DFT results

ordered Cs0.5Rb0.5PbBr3 (P4/mmm) was studied in DFT-PBEsol, where its directionally averaged hole effective mass (harmonic mean) equals 0.135 m0. Within PET-OMat-S (machine-learned potential), Mg3La3Pt2Zn (P-62m) (remark: without LO-TO splitting) is found to have an ω_max(Γ) of 231 cm^-1. Within HSE06+D3, HfPt2S2Se4 (P3m1) is found to have a calculated energy band gap of 0.77 eV. Ag3SO4F (P-43m) (biaxial ε∥ = -2.4%, (001) plane) was studied in DFT (LDA), where its average electron effective mass equals 0.40 m0. Ba4Zr3O10 (I4/mmm) was studied in rigid-ion Morse (force field), where its bulk modulus B equals 142 GPa. Within WC, In2Ga3N3Sb2 (R3m) is found to have an electronic density of states near the Fermi level (within about 0.2 eV) of 0.176 states/eV per atom. Within DFT-PBEsol, Fe6PtNi (Fm-3m) (remark: doubtful) is found to have an electronic density of states near the Fermi level (within about 0.2 eV) of 1.127 states/eV per atom and a spin polarization near the Fermi level of -51.09 %. LiAlW2O8 (P-3m1) was studied in PBEsol0, where its calculated direct gap Eg,dir equals 6.891 eV and its median photon energy of the optical transitions equals 10.97 eV.